DFT results

B1 holmium antimonide; PET-OMat-S (machine-learned potential); E_form -1.1 eV per atom
Nb3WMo6 in P21/m; r²SCAN+SOC (remark: doubtful: it includes the strain energy of another functional's geometry); E_form -0.1 eV per atom
Cu2TiF6 in P-31m; PBEsol; E_form -2.3 eV per atom
triclinic InGa2Al3Sb4P2 in P1; PET-OMAD-S+D3(BJ) (machine-learned potential); E_form -0.1 eV per atom
tetragonal MnPd4 in I4/m; N12 (remark: not the ground state; doubtful: it includes the strain energy of another functional's geometry); E_form -0.1 eV per atom
MgZn6O7 in R3m; r²SCAN+D3(BJ)-ATM; E_form -1.8 eV per atom
orthorhombic Mg3ZrAu2 in Pmc21; PBEsol; E_form -0.5 eV per atom
monoclinic MnAu8Cu2 in C2/m; PBEsol; E_form 0.0 eV per atom